Calculated properties

compound, system, method, d_min(F-Al) at the F solute [Å], d_min(F-Ru) at the F solute [Å], Bader partial charge of the F impurity atom [e], Voronoi volume V_V of solute F [Å³]
interstitial F at the Σ7 (321)[-111] symmetric tilt grain boundary in CsCl-type RuAl, "most stable site, one solute atom per 1.00 nm²", r2SCAN meta-GGA, 1.91, 2.19, -0.95, 11.7